Simulation summary

(100)-oriented SSc2 surface [P4/nmm], t_film = 10.8 Å
functional: DFT (PBEsol)
surface energy: 1.3 J/m²

(010)-oriented Ir5Ta surface [Cmmm], t_film = 11.6 Å
functional: PET-OMat-S (machine-learned potential)
surface energy: 2.4 J/m²